DFT results

formula, symmetry, system, method, result
Ag1 As2 Na1 S4, P1, "gap: HSE06, wavelength: 589, thickness: 500", "PBE with spin-orbit coupling, by independent particles and with the shift to HSE06's gap", electronic permittivity by independent particles with spin-orbit coupling 8.62
Nb1 O6 Ti1 Y1, P2₁/m, -, r2SCAN meta-GGA, density 5.12 g/cm³; energy above competing phases 17 meV/atom; cohesive energy 6.99 eV/atom